Calculated properties

formula, system, method, remark, ΔBE(Zn 2p) relative to the Zn mean in the defect-free film [eV]
amorphous In-Zn-O with In:Zn = 1:3, "Zn atom (with a share of the trapped electrons; neighbours O at 1.98, 1.98 and 2.00 Å; nearest metal In at 2.82 Å; 3.89 Å from the defect) at interstitial H (charge -1; as a hydroxyl; nearest metals Zn at 2.4 Å, Zn at 2.7 Å, Zn at 2.7 Å, In at 2.8 Å and In at 2.9 Å)", LAK ΔSCF on r²SCAN geometries, "not checked against measurements; a learned potential made the glass; it may ionize in a larger cell; metals trap two of the electrons, and in HSE06 such forms are almost never as stable as charge +1; includes a lasting rearrangement of the glass; without the cell's charged background, about 0.2 eV higher per unit of positive charge", -0.32